Simulation summary

Task: estimate the PBEsol result for phosphorus incorporated on the sulfur sublattice (PS) (site 1 of 2) in Pb<sub>7</sub>S<sub>3</sub>Se<sub>4</sub> [C2/m, #12] (substitution level 1/9) (remark: doubtful).
Answer: energy of substitution 1.82 eV

Q: What does WC give for a neutral O vacancy (site 2 of 4) in Ag3AsO4 [P-1] (32-atom cell, from the pure elements) (remark: doubtful: it includes the strain energy of another functional's geometry)?
A: The formation enthalpy is 1.50 eV.

Task: estimate the r2SCAN result for Mg<sub>5</sub>ZnN<sub>4</sub> [Pmmn, #59].
Answer: lattice parameter a 6.704 Å, lattice constant b 7.053 Å and c 5.134 Å

Q: What does r²SCAN+D3(BJ) give for a neutral vacancy on the carbon sublattice (VC) in Y<sub>4</sub>SnC<sub>2</sub>Bi [P-6m2, #187] (calculated in a cell of 32 atoms)?
A: The density of electronic states g(E) within roughly 0.4 eV on either side of the Fermi level is 0.375 states/eV per atom.

Task: estimate the PBEsol+DMFT result for TaMo2C2 [C2/m].
Answer: largest long-lived d-shell local moment in the paramagnetic state 0.098 μB, maximum equal-time d-shell moment 1.758 μB and quasiparticle mass enhancement factor m*/m<sub>b</sub> 1.105

Task: estimate the LDA result for S substituting for O (site 1 of 3) in RbScCr2O8 [C2/m] (1 in 24) (remark: doubtful: it includes the strain energy of another functional's geometry).
Answer: energy of substitution 3.08 eV

Task: estimate the PBEsol result for the (010) surface of W7Ag [Cmmm] (4.4 Å film).
Answer: density of electronic states g(E) within roughly 0.2 eV on either side of the Fermi level 0.868 states/eV per atom

Q: What does r²SCAN+D3(BJ)-ATM give for a neutral vanadium-on-magnesium antisite (site 2 of 3) in CaMg<sub>6</sub>VO<sub>8</sub> [P4/mmm, #123] (calculated in a cell of 32 atoms)?
A: The M<sub>tot</sub> per cell is 9 μB and the largest on-site spin moment is 2.379 μB.

Q: What does HSE12s give for Sc<sub>3</sub>Au<sub>2</sub>Cu(110) surface [P4/mmm, #123] (9.4 Å thick film)?
A: The work function φ is 3.72 eV.

Task: estimate the PBEsol result for Ni substituting for Cu in CaRhCu4 [F-43m] (1 in 16).
Answer: density of electronic states g(E) within roughly 0.4 eV on either side of the Fermi level 0.465 states/eV per atom

Task: estimate the PBEsol result for zinc incorporated on the gallium sublattice (ZnGa) in Ba<sub>2</sub>InGaO<sub>5</sub> [Ima2, #46] (substitution level 1/4).
Answer: lattice parameter a 15.50 Å, lattice constant b 6.110 Å, c 5.906 Å, mean distance between the dopant and its 4 nearest neighbours 1.927 Å and change in cell volume per atom 0.112 %

Task: estimate the rev-vdW-DF2 result for a neutral vacancy on the tellurium sublattice (VTe) (site 3 of 3) in WMoSeTe<sub>3</sub> [Pmm2, #25] (24-atom host supercell, chemical potentials taken from the elemental phases) (remark: doubtful: it includes the strain energy of another functional's geometry).
Answer: formation enthalpy 2.38 eV

Task: estimate the rev-vdW-DF2 result for the (10-10) surface of NaN3 [R-3m] (5.3 Å film).
Answer: EA 2.71 eV

Q: What does r2SCAN give for CoAl [P213]?
A: The volume per atom is 11.8 A^3/atom.

Q: What does WC give for Sc<sub>3</sub>Fe<sub>8</sub>Ga [R3m, #160]?
A: The density of electronic states g(E) within roughly 0.4 eV on either side of the Fermi level is 0.826 states/eV per atom, the spin polarization P close to the Fermi level is -6.72 % and the largest on-site spin moment is 1.774 μB.

Task: estimate the SOGGA result for the (110) surface of nickel diselenide (NiSe<sub>2</sub>) [I4<sub>1</sub>/amd, #141] (9.7 Å thick film).
Answer: density of electronic states g(E) within roughly 0.2 eV on either side of the Fermi level 0.553 states/eV per atom

Q: What does EAM (force field) give for PtAg(0001) surface [R-3m, #166] (9.4 Å thick film)?
A: The surface energy per unit area is 0.72 J/m^2.

Task: estimate the HSE06 result for Rh<sub>12</sub>Sn<sub>12</sub>SbS<sub>11</sub> [P1, #1].
Answer: calculated width of the largest electronic gap close to E<sub>F</sub> 0.241 eV and calculated ε(lowest unoccupied) − ε(highest occupied) 0.000 eV

Task: estimate the PBEsol result for iron incorporated on the nickel sublattice (FeNi) in nickel monosilicide (NiSi) [Pmmn, #59] (substitution level 1/16).
Answer: density of electronic states g(E) within roughly 0.4 eV on either side of the Fermi level 0.262 states/eV per atom

Task: estimate the r²SCAN+rVV10 result for a neutral Br vacancy in Cs2SrMnBr6 [P-3m1] (30-atom cell, from the pure elements) (remark: doubtful: the run may have ended in a false, metastable or unconverged electronic or spin state).
Answer: formation enthalpy 4.49 eV

Q: What does HSE06 give for Ti<sub>3</sub>Ta<sub>2</sub>C<sub>4</sub> [C2/m, #12]?
A: The density of electronic states g(E) within roughly 0.4 eV on either side of the Fermi level is 0.258 states/eV per atom.

Q: What does HSE06 give for copper incorporated on the cobalt sublattice (CuCo) in Y<sub>2</sub>CoPtC [P4/mmm, #123] (substitution level 1/6) (remark: doubtful: it includes the strain energy of another functional's geometry)?
A: The energy of substitution is 0.28 eV.

Task: estimate the HSE06 result for PtNi<sub>3</sub>(11-20) surface [R-3m, #166] (5.2 Å thick film) (remark: doubtful: it includes the strain energy of another functional's geometry).
Answer: surface energy per unit area 1.80 J/m^2

Task: estimate the HSE06 result for Hf substituting for V (site 2 of 4) in CaV4O10 [Pm] (1 in 8) (remark: doubtful: it includes the strain energy of another functional's geometry).
Answer: energy of substitution -1.25 eV

Q: What does PET-OMat-S (machine-learned potential) give for Nb<sub>4</sub>NiPdS<sub>8</sub> [P-1, #2]?
A: The transverse elastic wave velocity in the polycrystal is 2.724 km/s and the Θ<sub>D</sub> (elastic) is 351.4 K.

Q: What does r2SCAN give for PbSnSSe [Cm, #8]?
A: The formation energy is -0.56 eV per atom.

Q: What does MACE-MPA-0 (machine-learned potential) give for MgScRhZn [F-43m, #216]?
A: The aggregate compressional wave velocity V<sub>P</sub> is 4.625 km/s, the transverse elastic wave velocity in the polycrystal is 2.280 km/s and the Θ<sub>D</sub> (elastic) is 296.8 K.

Task: estimate the r2SCAN result for a neutral scandium-on-aluminum antisite (ScAl) (8-fold site) in Sc<sub>4</sub>MoAl<sub>3</sub> [I4/mmm, #139] (calculated in a cell of 32 atoms).
Answer: density of electronic states g(E) within roughly 0.4 eV on either side of the Fermi level 0.592 states/eV per atom

Task: estimate the HSE06 result for SrZnCl<sub>4</sub> [I4<sub>1</sub>/a, #88].
Answer: volume per atom 25.8 A^3/atom

Task: estimate the r²SCAN+rVV10+SOC result for Ge substituting for Si in MgNiSi [I4/mmm] (1 in 10) (remark: doubtful: it includes the strain energy of another functional's geometry).
Answer: energy of substitution 0.14 eV

Q: What does HSE06 give for bismuth incorporated on the germanium sublattice (BiGe) (site 8 of 8) in SnSiGe<sub>2</sub> [P1, #1] (substitution level 1/16)?
A: The calculated width of the largest electronic gap close to E<sub>F</sub> is 0.313 eV and the calculated ε(lowest unoccupied) − ε(highest occupied) is 0.000 eV.

Task: estimate the PBEsol result for the (001) surface of zinc diarsenide (ZnAs<sub>2</sub>) [P4<sub>3</sub>2<sub>1</sub>2, #96] (4.8 Å thick film).
Answer: E<sub>vac</sub> − E<sub>VBM</sub> 4.90 eV